{"compound": "freestanding (110)-oriented cubic Fm-3m HfO2 thin film with a thickness of 7 cation layers", "system": "clean slab with symmetry constraints", "method": "r²SCAN+rVV10", "remark": "not checked against measurements; keeps its phase only while its symmetry is held", "cation-plane spacing d(1–2), numbered from the outermost plane, mean of top and bottom [Å]": 1.394, "cation-plane spacing d(2–3), numbered from the outermost plane, mean of top and bottom [Å]": 2.008, "cation-plane spacing d(3–4), numbered from the outermost plane, mean of top and bottom [Å]": 1.728}
{"compound": "freestanding (111)-oriented ZrO2 thin film 3 cation layers thick, cut from the ferroelectric orthorhombic Pca2_1 phase", "system": "c as the polar axis, 1×2 slab, 1 O²⁻ removed from the negative side and placed on the positive side in each 92 Å² cell", "method": "r²SCAN+rVV10", "remark": "not checked against measurements", "distance between cation planes 1 and 2, counting from the positively polarised side [Å]": 3.019, "distance between cation planes 2 and 3, counting from the positively polarised side [Å]": 2.950}
{"compound": "freestanding (011)-oriented Hf0.5Zr0.5O2 thin film 8 cation layers thick, cut from the ferroelectric orthorhombic Pca2_1 phase", "system": "polar axis along c, alternating Hf and Zr planes, 4 H2O adsorbed per 37 Å² surface cell on each side", "method": "r²SCAN+rVV10", "remark": "not checked against measurements", "distance between cation planes 1 and 2, counting from the positively polarised side [Å]": 1.629, "distance between cation planes 2 and 3, counting from the positively polarised side [Å]": 1.858, "distance between cation planes 3 and 4, counting from the positively polarised side [Å]": 1.778, "distance between cation planes 4 and 5, counting from the positively polarised side [Å]": 1.828, "distance between cation planes 5 and 6, counting from the positively polarised side [Å]": 1.774, "distance between cation planes 6 and 7, counting from the positively polarised side [Å]": 1.785}
{"compound": "freestanding (100)-oriented brookite (Pbca) TiO2 film 6 cation layers thick", "system": "indices based on a 9.2 × 5.4 × 5.1 Å unit cell, +2% in-plane biaxial strain, no adsorbates", "method": "r²SCAN+rVV10", "remark": "not checked against measurements", "cation-plane spacing d(1–2), numbered from the outermost plane, mean of top and bottom [Å]": 2.214, "cation-plane spacing d(2–3), numbered from the outermost plane, mean of top and bottom [Å]": 2.181, "cation-plane spacing d(3–4), numbered from the outermost plane, mean of top and bottom [Å]": 2.281}